Calculated properties

wurtzite ZnO:Li (8.33% of cation sites) with compensating O vacancies (4.17% of O sites), fully relaxed, single Zn$_{44}$Li$_{4}$O$_{46}$ SQS by r²SCAN+rVV10 => mean bond length of O 1.953 Å